formula & symmetry & system & theory & remark & result \\
\hline
a Si dangling bond (backed by three C) near the interface of SiO2 on the polar faces of 4H-SiC & - & 0.8 Å into the 4H-SiC from interface 1, the Si face, (0001), of 4H-SiC against SiO2, total charge 0, reaction: Si-H → bare Si + H in a nearby bond & RPBE + transition-state theory with a kT/h prefactor & one path at one site in one model; the bonds that change differ from those named; the reactants have a lower arrangement; a lower spin state wasn't relaxed; the same calculation in HSE06 missed its lab check & log10(k$_{f}$/s⁻¹) with zero-point energy correction at 125 °C -35.8; log10(k$_{f}$/s⁻¹) with zero-point energy correction at 400 °C -15.7 \\
CH$_{2}$CHCH_ads → CHCHCH_ads + H_ads on silicon-terminated tetragonal MoSi$_{2}$(112) & - & - & harmonic transition-state theory on rev-vdW-DF2 & this method missed its lab check on barriers & log10(k$_{f}$/s⁻¹) at 200 °C -0.5; log10(k$_{f}$/s⁻¹) at 300 °C 1.9; log10(k$_{f}$/s⁻¹) at 400 °C 3.6; log10 of the site-normalized backward rate constant in s⁻¹ at unit coverages, 300 °C 3.6 \\
ZrHfO$_{4}$ & Pc, No. 7 & oxygen divacancy, polar orthorhombic phase, Hf and Zr in alternate (001) planes, charge +1, spin 1/2, on the O site with 1 Hf and 2 Zr at a mean 2.11 Å and the O site with 2 Hf and 2 Zr at a mean 2.19 Å, about C1 symmetry, nucleus: Zr with 5 O at 2.03 to 2.29 Å, 3.93 Å from the atom with the most spin & r²SCAN on HSE06 geometries & the isotropic part is numerically unsure by about 3 MHz; the isotropic part lacks core polarization; in a test radical the isotropic part was over 25% off the all-electron value & isotropic ⁹¹Zr HFCC -21.4 MHz \\
Ga$_{2}$O$_{3}$ in the amorphous phase & - & Ga atom (bonded to 4 O; 2.32 Å from the defect) at interstitial H (charge +1; as a hydroxyl; nearest metals Ga at 2.2 Å, Ga at 2.3 Å, Ga at 2.6 Å, Ga at 2.9 Å and Ga at 2.9 Å) & r²SCAN & not checked against measurements; a learned potential made the glass; includes a lasting rearrangement of the glass; without the cell's charged background, about 0.2 eV higher per unit of positive charge; with the core hole its sign may differ & initial-state ΔBE(Ga 1s) vs. the Ga mean in the defect-free film -0.03 eV; initial-state ΔBE(Ga 1s) vs. the same atom without the defect 0.01 eV \\
gaseous AcOnBu & - & name: butyl acetate & ωB97X-D3(BJ) & - & Hirshfeld q$_{min}$(CH$_{3}$) 0.01 e; highest net charge on an individual CH$_{3}$ group from Hirshfeld population analysis 0.08 e; Hirshfeld q$_{min}$(CH$_{2}$) 0.00 e; highest net charge on an individual CH$_{2}$ group from Hirshfeld population analysis 0.11 e; minimum Hirshfeld atomic charge q(O) -0.29 e; most positive oxygen Hirshfeld atomic charge -0.13 e \\
the gas-phase dissociative electron attachment e⁻ + TaF3Cl2 → TaF2Cl2 + F⁻ & - & - & r²SCAN-D4//ωB97X-D3(BJ) & not checked against measurements & thermochemical reaction threshold ΔE(0 K) 2.56 eV \\
initially bare Ir(111), after adsorbing 11.8 F per nm² & - & removal of one surface atom as IrF(g), 0.76 nm² cell & RPBE//r²SCAN+rVV10 & not checked against measurements; an upper bound & removal energy at the easiest site found, with any ligands taken from the surface 5.76 eV \\
3C-SiC & - & Rh atom occupying a C lattice site, defect charge +1, conc. 1E20 cm-3, temp. 300 K, relaxation-time approx., w/o free-carrier scattering & HSE06 (partly with r²SCAN force constants) + T-matrix and Boltzmann transport & the same calculation in r2SCAN missed its lab check on dopants that give free carriers; the defect's scattering is probably a little low; may not be converged in the phonon mesh; from a small supercell, whose images affect the defect strongly & frequency up to which the spectral thermal conductivity integrates to 50% of κ$_{lat}$ 4.8 THz; phonon mean-free-path threshold below which 50% of heat conduction occurs 270 nm \\